DFT results

Task: estimate the DFT-r2SCAN result for AlY2Se (space group Cmcm).
Answer: electronic DOS at the Fermi energy 0.42 per eV per atom

Task: estimate the r²SCAN+rVV10 result for C12H8CdN4O2 (space group P2_1/c).
Answer: electron effective mass along [010] 3.8 m0 and m_e* (2° from [001]) 4.3 m0